First-principles data

crystal; symmetry; functional; result
Ba₂SrAg; P4mm; r²SCAN; "mean atoms-in-molecules (AIM) basin volume for Ba 50.6 Å^3; mean atoms-in-molecules (AIM) basin volume for Sr 37.6 Å^3; mean atoms-in-molecules (AIM) basin volume for Ag 46.5 Å^3"
Ba₂CuTaO₆; Fm3̄m; r²SCAN; "mean atoms-in-molecules (AIM) basin volume for Ba 20.6 Å^3; mean atoms-in-molecules (AIM) basin volume for Cu 8.0 Å^3; mean atoms-in-molecules (AIM) basin volume for Ta 8.9 Å^3; mean atoms-in-molecules (AIM) basin volume for O 12.2 Å^3"
La₄IrPS₂; P2/m; r2SCAN+rVV10; "mean atoms-in-molecules (AIM) basin volume for La 22.1 Å^3; mean atoms-in-molecules (AIM) basin volume for Ir 32.8 Å^3; mean atoms-in-molecules (AIM) basin volume for P 31.2 Å^3; mean atoms-in-molecules (AIM) basin volume for S 29.6 Å^3"
Nb6VMo; I4/mmm; r²SCAN; "mean atoms-in-molecules (AIM) basin volume for Nb 17.4 Å^3; mean atoms-in-molecules (AIM) basin volume for V 13.3 Å^3; mean atoms-in-molecules (AIM) basin volume for Mo 19.8 Å^3"
NiCu; Pmmn; r²SCAN; "mean atoms-in-molecules (AIM) basin volume for Ni 11.1 Å^3; mean atoms-in-molecules (AIM) basin volume for Cu 10.8 Å^3"
La3Ni4In4; Immm; r²SCAN; "mean atoms-in-molecules (AIM) basin volume for La 22.7 Å^3; mean atoms-in-molecules (AIM) basin volume for Ni 19.2 Å^3; mean atoms-in-molecules (AIM) basin volume for In 22.3 Å^3"
NaTlNpF6; P-31c; r2SCAN+U; "mean atoms-in-molecules (AIM) basin volume for Na 8.3 Å^3; mean atoms-in-molecules (AIM) basin volume for Tl 32.9 Å^3; mean atoms-in-molecules (AIM) basin volume for Np 17.1 Å^3; mean atoms-in-molecules (AIM) basin volume for F 18.7 Å^3"
Na₃Gd(BO₃)₂; P2₁/c; r²SCAN; "mean atoms-in-molecules (AIM) basin volume for Na 8.5 Å^3; mean atoms-in-molecules (AIM) basin volume for Gd 14.1 Å^3; mean atoms-in-molecules (AIM) basin volume for B 1.8 Å^3; mean atoms-in-molecules (AIM) basin volume for O 16.5 Å^3"
BaAuGa2Ge; I-4m2; r²SCAN; "mean atoms-in-molecules (AIM) basin volume for Ba 25.8 Å^3; mean atoms-in-molecules (AIM) basin volume for Au 26.6 Å^3; mean atoms-in-molecules (AIM) basin volume for Ga 19.3 Å^3; mean atoms-in-molecules (AIM) basin volume for Ge 23.1 Å^3"
Rb₃CdF₆; P2₁/c; r²SCAN; "mean atoms-in-molecules (AIM) basin volume for Rb 26.5 Å^3; mean atoms-in-molecules (AIM) basin volume for Cd 12.9 Å^3; mean atoms-in-molecules (AIM) basin volume for F 17.8 Å^3"
Sr4Hf3IrO12; P-1; r²SCAN; "mean atoms-in-molecules (AIM) basin volume for Sr 16.1 Å^3; mean atoms-in-molecules (AIM) basin volume for Hf 9.7 Å^3; mean atoms-in-molecules (AIM) basin volume for Ir 12.1 Å^3; mean atoms-in-molecules (AIM) basin volume for O 13.4 Å^3"
LiBiIn2Cl6; P21/c; r2SCAN+rVV10; "mean atoms-in-molecules (AIM) basin volume for Li 3.7 Å^3; mean atoms-in-molecules (AIM) basin volume for Bi 19.6 Å^3; mean atoms-in-molecules (AIM) basin volume for In 29.9 Å^3; mean atoms-in-molecules (AIM) basin volume for Cl 30.8 Å^3"
LiGaBr₃; P2₁/m; r2SCAN+rVV10; "mean atoms-in-molecules (AIM) basin volume for Li 4.0 Å^3; mean atoms-in-molecules (AIM) basin volume for Ga 15.3 Å^3; mean atoms-in-molecules (AIM) basin volume for Br 37.1 Å^3"
SrIn₂Ga; Amm2; r²SCAN; "mean atoms-in-molecules (AIM) basin volume for Sr 20.6 Å^3; mean atoms-in-molecules (AIM) basin volume for In 29.7 Å^3; mean atoms-in-molecules (AIM) basin volume for Ga 26.5 Å^3"
ThBeSn; P6₃/mmc; r²SCAN; "mean atoms-in-molecules (AIM) basin volume for Th 25.8 Å^3; mean atoms-in-molecules (AIM) basin volume for Be 6.9 Å^3; mean atoms-in-molecules (AIM) basin volume for Sn 35.1 Å^3"
AlAsTe; Pca2₁; r²SCAN; "mean atoms-in-molecules (AIM) basin volume for Al 7.5 Å^3; mean atoms-in-molecules (AIM) basin volume for As 28.6 Å^3; mean atoms-in-molecules (AIM) basin volume for Te 33.3 Å^3"
RbNaMgBr₄; P2₁/m; r2SCAN+rVV10; "mean atoms-in-molecules (AIM) basin volume for Rb 29.3 Å^3; mean atoms-in-molecules (AIM) basin volume for Na 10.6 Å^3; mean atoms-in-molecules (AIM) basin volume for Mg 6.2 Å^3; mean atoms-in-molecules (AIM) basin volume for Br 44.6 Å^3"
SrInAlF₆; P312; r²SCAN; "mean atoms-in-molecules (AIM) basin volume for Sr 18.0 Å^3; mean atoms-in-molecules (AIM) basin volume for In 31.6 Å^3; mean atoms-in-molecules (AIM) basin volume for Al 3.0 Å^3; mean atoms-in-molecules (AIM) basin volume for F 16.9 Å^3"
KVOF₃; C2/m; r2SCAN+U; "mean atoms-in-molecules (AIM) basin volume for K 19.0 Å^3; mean atoms-in-molecules (AIM) basin volume for V 7.3 Å^3; mean atoms-in-molecules (AIM) basin volume for O 18.7 Å^3; mean atoms-in-molecules (AIM) basin volume for F 14.0 Å^3"
Mo2Zn9Al3; P-3m1; r²SCAN; "mean atoms-in-molecules (AIM) basin volume for Mo 22.2 Å^3; mean atoms-in-molecules (AIM) basin volume for Zn 15.7 Å^3; mean atoms-in-molecules (AIM) basin volume for Al 11.9 Å^3"
Nb₆AlTe; Pm3̄; r²SCAN; "mean atoms-in-molecules (AIM) basin volume for Nb 17.4 Å^3; mean atoms-in-molecules (AIM) basin volume for Al 14.8 Å^3; mean atoms-in-molecules (AIM) basin volume for Te 23.5 Å^3"
MgGaAlTe2Se2; P1; r2SCAN+rVV10; "mean atoms-in-molecules (AIM) basin volume for Mg 7.3 Å^3; mean atoms-in-molecules (AIM) basin volume for Ga 16.3 Å^3; mean atoms-in-molecules (AIM) basin volume for Al 7.4 Å^3; mean atoms-in-molecules (AIM) basin volume for Te 45.7 Å^3; mean atoms-in-molecules (AIM) basin volume for Se 38.7 Å^3"
MgCd₂Br₆; C2/m; r2SCAN+rVV10; "mean atoms-in-molecules (AIM) basin volume for Mg 6.0 Å^3; mean atoms-in-molecules (AIM) basin volume for Cd 16.7 Å^3; mean atoms-in-molecules (AIM) basin volume for Br 35.4 Å^3"
Ba₂MgAg; Amm2; r²SCAN; "mean atoms-in-molecules (AIM) basin volume for Ba 38.7 Å^3; mean atoms-in-molecules (AIM) basin volume for Mg 35.0 Å^3; mean atoms-in-molecules (AIM) basin volume for Ag 50.8 Å^3"